PBEsol ΔSCF on r2SCAN+rVV10 geometries run on bare Ru(0001), C atom (bonded to N and 3 C) of intact adsorbed Ta(NtBu)(NEt2)3, coverage 0.63 per nm² (remark: its lab check passed, but had no case like this) finished: core-level C 1s binding energy (from the Fermi level, calibrated to one measured line) = 286.08 eV
LAK on r2SCAN geometries run on amorphous indium gallium zinc oxide with an atomic ratio of In:Ga:Zn = 1:4:1, O atom (bonded to 3 Ga and 1 Zn; 3.95 Å from the defect) at interstitial H (charge +1; as a hydroxyl; nearest metals Ga at 2.4 Å, Zn at 2.5 Å, In at 2.6 Å, In at 2.8 Å and Zn at 3.4 Å) (remark: such values missed their lab check; a learned potential made the glass) finished: quadrupole coupling C_Q of ¹⁷O = 3.27 MHz
r²SCAN run on R3m-structured InGaZnO4 with 7.7×10²⁰ Y atoms per cubic centimeter in place of 6.25% of its Zn atoms, ordered uncharged dopants in a crystal with separate gallium and zinc layers, r2SCAN-optimized lattice of the undoped material, spin-orbit effects ignored (remark: not checked against measurements) finished: dopant scattering potential for electrons (rms matrix element times cell volume, between states 0.60 Å⁻¹ apart and 1.09 eV from the band edge) = 9 eV Å³
LC-ωPBE-D3(BJ)/SMD//B3LYP-D4 run on hydrolysis of the Si–N bond in the silicon nitride cluster model Si(OH)3-NHSi(NH2)3 by water in aqueous solution, extra explicit H2O: 3, medium: pure water, mechanism: associative (remark: this method missed its lab check; ωB97M-V's Si-N barriers are far below those from measured etch rates) finished: Gibbs energy barrier at 25 °C (largest rise from the reactants or any minimum reached first) = 71.6 kJ/mol, log10 of the Eyring rate per bond in s⁻¹ (25 °C, in pure water) = 0.2
LAK on r2SCAN geometries run on Zn2SnO4 (P4122) with 25% W substitution for Sn (3.1×10²¹ cm⁻³), periodically doped with neutral impurities, r2SCAN cell parameters from before doping, excluding SOC (remark: not checked against measurements; dopant states pin the Fermi level, so the carrier count is an estimate) finished: mean energy of the minority-spin W d level in the conduction band (above the valence band edge) = 5.13 eV, bottom of the minority-spin W d level in the conduction band (above the valence band edge) = 4.49 eV, top of the minority-spin W d level in the conduction band (above the valence band edge) = 5.96 eV, filling of the minority-spin W d level in the conduction band = 0.0 %, share on W of the minority-spin W d level in the conduction band = 62 %
LAK on r2SCAN geometries run on amorphous indium gallium zinc oxide with an atomic ratio of In:Ga:Zn = 5:1:3, Zn atom (bonded to 3 O; to 4 O without the defect; 1.90 Å from the defect) at an O vacancy with one H 3.8 Å away (charge -1; as H on metal; the missing O was bonded to 1 Ga and 2 Zn; the metals nearest to the vacant site are In at 1.6 Å, In at 1.8 Å, Zn at 1.9 Å, Zn at 3.5 Å and In at 3.6 Å) (remark: such values missed their lab check; a learned potential made the glass; it may ionize in a larger cell; metals trap two of the electrons, and in HSE06 such forms are almost never as stable as charge +1) finished: quadrupole coupling C_Q of ⁶⁷Zn = 43.1 MHz
r2SCAN on HSE06 geometries run on 3C-carborundum, Au on the Si site (Au(Si)), 3C polytype, charge -2, spin 1/2, about Cs symmetry, nucleus: Si with 4 C at 1.84 to 1.91 Å, 1.84 Å from the atom with the most spin, mean of 2 alike (remark: the isotropic part lacks core polarization) finished: isotropic ²⁹Si hyperfine coupling a = 17.2 MHz, axial ²⁹Si hyperfine coupling b (A∥ = a + 2b) = -0.20 MHz
HSE06 on r2SCAN+rVV10 geometries run on Ho-doped, O-deficient tetragonal Hf0.5Zr0.5O2 (P42/nmc) with Ho on 18.8% of cation sites and compensating vacancies on 4.69% of O sites, zero stress, one Hf13Zr13Ho6O61 special quasirandom structure (SQS) (remark: not checked against measurements; the polar phase is strongly distorted; a more distorted form of the stress-free polar phase is lower; the tetragonal cell is distorted, and is tetragonal only on average; nearer to cubic than to tetragonal; 4f levels left out) finished: highest filled level relative to the polar Pca21 phase's (aligned at the anions) = -0.02 eV, lowest empty level relative to the polar Pca21 phase's (aligned at the anions) = 0.24 eV
PBEsol (partly with r2SCAN force constants) + T-matrix run on α-Ga2O3 (R-3c), Zn on Ga's site, charge -1 (remark: not checked against measurements; the defect's scattering is probably a little low; a charged defect's resonance can depend on the cell's size) finished: lowest resonant phonon-scattering frequency (sharp or broad, from the scattering phase shifts) = 3.9 THz
PBEsol run on zinc-blende ZnS (F-43m), interstitial Mg diffusion, path: the lowest for long-range travel, charge +2 (remark: a rival form or path lies close; not checked against measurements) finished: lowest principal value of the saddle's elastic dipole less the ground state's orientation average (positive if it expands the crystal) = -2.5 eV, middle principal value of the saddle's elastic dipole less the ground state's orientation average (positive if it expands the crystal) = 2.6 eV, highest principal value of the saddle's elastic dipole less the ground state's orientation average (positive if it expands the crystal) = 2.6 eV
r2SCAN+rVV10//rev-vdW-DF2 run on SiBr3CH3(ads) → SiBr2CH3(ads) + Br(ads) on tetragonal MoSi2(110) (Mo/Si termination) (remark: not checked against measurements) finished: reaction energy (each species adsorbed separately) = -0.45 eV
HSE06 run on α-aluminum(III) oxide, defect pair of Mg on the Al site and Ca on the Al site (Mg(Al)–Ca(Al)), ground-state configuration in each charge state (remark: not checked against measurements) finished: relaxation volume (charge -1, Fermi level at the valence band top) = 16.5 Å³, relaxation volume (charge -1, Fermi level at the conduction band bottom) = 8.3 Å³